Simulation summary

In2Ru8Sc5Hf in P2/m, #10
functional: HSE06
formation energy from the elements: -0.64 eV/atom

CdPb3SSe3 in P4mm, #99
functional: HSE06
V/N: 27.2 A^3/atom

La2Se3 in R-3c, #167, (0001) slab, d_slab = 9.8 Å
functional: HSE06
mean nearest-neighbor separation: 2.945 Å
height difference between the highest and lowest nuclei in the film: 6.729 Å
minimum interatomic distance: 2.868 Å

Al4Ir3 in C2/m, #12
functional: r2SCAN
density of states within about 0.4 eV of the Fermi energy: 0.372 states/eV per atom

CoNb2Si2 in C2/m, #12
functional: vdW-DF3-opt1
theoretical energy gap: 0.00 eV

kotulskite (PdTe) in P63/mmc, Ge substituting for Te, 1 in 16
functional: HSE06
density of states within about 0.4 eV of the Fermi energy: 0.412 states/eV per atom

Al2S2ClBr in Cm, #8, neutral Br vacancy (V_Br), 36-site supercell, all Δμ = 0 relative to the elemental phases
functional: rVV10
formation enthalpy: 3.20 eV

ZnHg4S5 in I-4m2, #119, (100) slab, d_slab = 8.1 Å
functional: LDA
remark: doubtful: it includes the strain energy of another functional's geometry
γ_surf: 0.37 J/m^2

La2InGe in Amm2
functional: r2SCAN
unit cell dimension a: 4.321 Å
lattice parameter b: 4.722 Å
lattice parameter c: 11.77 Å
ρ: 6.435 g cm⁻³
mean nearest-neighbor separation: 3.040 Å
minimum interatomic distance: 2.824 Å

BaZn3Ga in I4mm, (100) surface, 6.7 Å film
functional: LDA
remark: doubtful: it includes the strain energy of another functional's geometry
γ_surf: 0.89 J/m^2

Au3Cu2 in R-3m, Cd substituting for Au (next to 9 Au and 3 Cu), 1 in 21
functional: r2SCAN+SOC
density of states within about 0.4 eV of the Fermi energy: 0.302 states/eV per atom

InGa4P2Sb3 in Cm, As substituting for Sb (next to 2 Ga and 2 In), 1 in 9
functional: HSE06
substitutional energy: -0.47 eV

CrV5 in P63/mmc, #194, (10-10) slab, d_slab = 12.8 Å
functional: r2SCAN+rVV10
density of states within about 0.2 eV of the Fermi energy: 0.908 states/eV per atom

Ni2PtCo2 in R-3m, #166
functional: r2SCAN
V/N: 11.9 A^3/atom

Ti4CoCu3 in I4mm, (100) surface, 4.3 Å film
functional: HSE06
density of states within about 0.2 eV of the Fermi energy: 0.484 states/eV per atom

NiCo2Ta in I-4m2, #119
functional: SevenNet-0 (machine-learned potential)
lowest optical phonon frequency at Γ (imaginary shown as negative): 132.7 1/cm

Rb2Sb2Al2O7 in P-3m1, #164, substitutional Cl impurity at the O site (Cl_O) (5-fold site), 1 in every 14 substituted
functional: WC
cell spin magnetic moment: 1 Bohr magnetons
highest spin moment of any atom: 0.594 Bohr magnetons

Pt3Ca2Sb in R-3m, #166, neutral Sb-on-Pt antisite defect (Sb_Pt), 24-site supercell, all Δμ = 0 relative to the elemental phases
functional: PBEsol
remark: doubtful
formation enthalpy: 1.16 eV

Sn2AsTe in R3m, (11-20) surface, 4.1 Å film
functional: HSE06
remark: doubtful: it includes the strain energy of another functional's geometry
γ_surf: 0.23 J/m^2

AgRuTi4 in P4/mmm, #123, (110) slab, d_slab = 4.2 Å
functional: HSE06
remark: doubtful: it includes the strain energy of another functional's geometry
γ_surf: 2.12 J/m^2

Pd9Mg2Ca in P4/mmm, #123, substitutional Pt impurity at the Pd site (Pt_Pd) (site 3 of 4), 1 in every 18 substituted
functional: PBEsol
density of states within about 0.4 eV of the Fermi energy: 0.821 states/eV per atom

FeAl6Si2 in P-62m, Ga substituting for Si, 1 in 6
functional: PET-OMAD-S (machine-learned potential)
substitutional energy: 0.08 eV

InScRb2Cl6 in R-3, #148, neutral Rb vacancy (V_Rb), 30-site supercell, all Δμ = 0 relative to the elemental phases
functional: HSE06
formation enthalpy: 4.15 eV

Nb3Ti4N7 in C2/m, #12, neutral N vacancy (V_N) (site 1 of 4), 42-site supercell, all Δμ = 0 relative to the elemental phases
functional: r2SCAN
formation enthalpy: 2.22 eV